{"compound": "a Ge dangling bond (backed by two Si and one Ge) near the interface of SiO2 on relaxed Si0.5Ge0.5(001)", "system": "0.5 Å into the Si0.5Ge0.5 from interface 2, total charge +1, reaction: Ge-H + H in a bond of the channel → bare Ge + H2", "method": "r2SCAN + harmonic transition-state theory", "remark": "one path at one site in one model; the reactants have a lower arrangement; only H's modes are counted; no tunnelling; the same calculation in HSE06 missed its lab check", "kinetic isotope effect on the forward rate, hydrogen over deuterium (at 125 °C)": 1.9, "kinetic isotope effect on the forward rate, hydrogen over deuterium (at 400 °C)": 1.6}
{"compound": "nitrogen dangling bond with two Ga and one Al back-bond neighbors near the interface between Al2O3 and Al0.25Ga0.75N(0001)", "system": "1.1 Å into the Al0.25Ga0.75N from interface 2, the N face, (000-1), of Al0.25Ga0.75N against Al2O3, total charge 0, reaction: N-H → bare N + H on a nearby anion", "method": "r2SCAN + harmonic transition-state theory", "remark": "one path at one site in one model; only H's modes are counted, with one too many at the saddle; no tunnelling; not checked against measurements", "kinetic isotope effect on the forward rate, hydrogen over deuterium (at 125 °C)": 2.8, "kinetic isotope effect on the forward rate, hydrogen over deuterium (at 400 °C)": 1.7}
{"compound": "regular O atom near the interface of amorphous SiO2 on rutile SnO2(101)", "system": "1.9 Å into the amorphous SiO2 from interface 1, total charge +1, reaction: O-H → H on another O, sought towards the channel's middle", "method": "r2SCAN + harmonic transition-state theory", "remark": "one path at one site in one model; a route with other bond changes is lower; only H's modes are counted; no tunnelling; not checked against measurements", "kinetic isotope effect on the forward rate, hydrogen over deuterium (at 125 °C)": 3.1, "kinetic isotope effect on the forward rate, hydrogen over deuterium (at 400 °C)": 2.1, "kinetic isotope effect on the reverse rate, hydrogen over deuterium (at 125 °C)": 3.5, "kinetic isotope effect on the reverse rate, hydrogen over deuterium (at 400 °C)": 2.2}
{"compound": "V_O defect in the vicinity of the interface between Al2O3 and the As-terminated (001) surface of In0.5Ga0.5As", "system": "5.2 Å into the amorphous Al2O3 from interface 1, the upper As-terminated (001) face of In0.5Ga0.5As against Al2O3, total charge 0, reaction: the O vacancy + H2 → 2 H on its cations", "method": "r2SCAN + harmonic transition-state theory", "remark": "one path at one site in one model; only H's modes are counted, with one too many at the saddle; no tunnelling; not checked against measurements", "kinetic isotope effect on the forward rate, hydrogen over deuterium (at 125 °C)": 1.1, "kinetic isotope effect on the forward rate, hydrogen over deuterium (at 400 °C)": 1.1, "kinetic isotope effect on the reverse rate, hydrogen over deuterium (at 125 °C)": 0.9, "kinetic isotope effect on the reverse rate, hydrogen over deuterium (at 400 °C)": 0.8}
{"compound": "an O vacancy near the interface of amorphous Al2O3 on monolayer MoS2", "system": "3.7 Å into the amorphous Al2O3 from interface 1, total charge +1, reaction: H in the O vacancy → the vacancy + H on a nearby anion", "method": "r2SCAN+rVV10 + harmonic transition-state theory", "remark": "one path at one site in one model; only H's modes are counted; no tunnelling; not checked against measurements", "kinetic isotope effect on the forward rate, hydrogen over deuterium (at 125 °C)": 1.6, "kinetic isotope effect on the forward rate, hydrogen over deuterium (at 400 °C)": 1.5, "kinetic isotope effect on the reverse rate, hydrogen over deuterium (at 125 °C)": 4.3, "kinetic isotope effect on the reverse rate, hydrogen over deuterium (at 400 °C)": 2.5}
{"compound": "intact Hf–O bond near the interface of monoclinic-phase HfO2(001) on amorphous SiO2", "system": "0.3 Å into the monoclinic HfO2 from interface 1, total charge 0, reaction: Hf-O + H2S → Hf-SH + H-O", "method": "r2SCAN + harmonic transition-state theory", "remark": "one path at one site in one model; only H's modes are counted; no tunnelling; not checked against measurements", "kinetic isotope effect on the forward rate, hydrogen over deuterium (at 125 °C)": 2.7, "kinetic isotope effect on the forward rate, hydrogen over deuterium (at 400 °C)": 2.0, "kinetic isotope effect on the reverse rate, hydrogen over deuterium (at 125 °C)": 4.6, "kinetic isotope effect on the reverse rate, hydrogen over deuterium (at 400 °C)": 2.6}
{"compound": "trivalent silicon defect (neighbors: 2 Ge + 1 Si) near the interface of Si-lattice-matched strained Si0.75Ge0.25(001) with a HfO2-on-SiO2 dielectric", "system": "0.6 Å into the Si0.75Ge0.25 from interface 4, the lower (001) face of Si0.75Ge0.25 against SiO2, total charge 0, reaction: Si-H + H2O → Si-OH + H2", "method": "r2SCAN + harmonic transition-state theory", "remark": "one path at one site in one model; only H's modes are counted; no tunnelling; not checked against measurements", "kinetic isotope effect on the forward rate, hydrogen over deuterium (at 125 °C)": 3.9, "kinetic isotope effect on the forward rate, hydrogen over deuterium (at 400 °C)": 2.5, "kinetic isotope effect on the reverse rate, hydrogen over deuterium (at 125 °C)": 1.8, "kinetic isotope effect on the reverse rate, hydrogen over deuterium (at 400 °C)": 1.9}
{"compound": "C dangling bond (three Si back-bonds) near the nitrided SiO2/4H-SiC(0001) and (000-1) interfaces", "system": "0.9 Å into the 4H-SiC from interface 2, the C face, (000-1), of 4H-SiC against nitrided SiO2, total charge 0, reaction: C-H + H′2 → C-H′ + HH′", "method": "r2SCAN + harmonic transition-state theory", "remark": "one path at one site in one model; only H's modes are counted; no tunnelling; the same calculation in HSE06 missed its lab check", "kinetic isotope effect on the forward rate, hydrogen over deuterium (at 125 °C)": 3.7, "kinetic isotope effect on the forward rate, hydrogen over deuterium (at 400 °C)": 2.3, "kinetic isotope effect on the reverse rate, hydrogen over deuterium (at 125 °C)": 3.7, "kinetic isotope effect on the reverse rate, hydrogen over deuterium (at 400 °C)": 2.3}
{"compound": "dangling bond on a germanium atom with two Ge and one O nearest neighbors, in the vicinity of the GeO2/Ge(001) interface", "system": "0.9 Å into the Ge from interface 1, total charge 0, reaction: among the atoms of Ge-Cl + H2O, a step that breaks Ge-Cl and O-H and forms Ge-O, Ge-Cl, Ge-O and O-H", "method": "r2SCAN + harmonic transition-state theory", "remark": "one path at one site in one model; a more direct path may be much lower; may include a change elsewhere in the stack; more than one step, with one saddle converged; only H's modes are counted, with one too many at the saddle; no tunnelling; not checked against measurements", "kinetic isotope effect on the forward rate, hydrogen over deuterium (at 125 °C)": 2.3, "kinetic isotope effect on the forward rate, hydrogen over deuterium (at 400 °C)": 1.6, "kinetic isotope effect on the reverse rate, hydrogen over deuterium (at 125 °C)": 1.4, "kinetic isotope effect on the reverse rate, hydrogen over deuterium (at 400 °C)": 1.2}
{"compound": "N(Si)2 dangling-bond defect near the interfaces of Si3N4 with the polar faces of GaN", "system": "2.7 Å into the amorphous Si3N4 from interface 1, the Ga face, (0001), of GaN against Si3N4, total charge 0, reaction: N-H + H′2 → N-H′ + HH′", "method": "r2SCAN + harmonic transition-state theory", "remark": "one path at one site in one model; only one step of a longer route, starting from an intermediate; only H's modes are counted; no tunnelling; not checked against measurements", "kinetic isotope effect on the forward rate, hydrogen over deuterium (at 125 °C)": 2.3, "kinetic isotope effect on the forward rate, hydrogen over deuterium (at 400 °C)": 2.1, "kinetic isotope effect on the reverse rate, hydrogen over deuterium (at 125 °C)": 2.3, "kinetic isotope effect on the reverse rate, hydrogen over deuterium (at 400 °C)": 2.1}
{"compound": "oxygen vacancy near the interface of (0001)-oriented GaN with Al2SiO5", "system": "5.0 Å into the amorphous Al2SiO5 from interface 1, the Ga face, (0001), of GaN against Al2SiO5, total charge 0, reaction: the O vacancy + H2 → 2 H on its cations", "method": "r2SCAN + harmonic transition-state theory", "remark": "one path at one site in one model; may include a change elsewhere in the stack; only H's modes are counted; no tunnelling; not checked against measurements", "kinetic isotope effect on the forward rate, hydrogen over deuterium (at 125 °C)": 2.0, "kinetic isotope effect on the forward rate, hydrogen over deuterium (at 400 °C)": 2.0, "kinetic isotope effect on the reverse rate, hydrogen over deuterium (at 125 °C)": 2.0, "kinetic isotope effect on the reverse rate, hydrogen over deuterium (at 400 °C)": 1.7}